Computed values

At the DFT (r2SCAN) level, Fe on Hf's site in monoclinic HfO2 [P21/c] (net spin 5 μB at charge -1 and 4 μB at charge -2) shows a mass-weighted displacement ΔQ between the charge states (-1/-2) of 1.46 amu^½ Å and a largest displacement of an atom between the charge states (-1/-2) of 0.14 Å.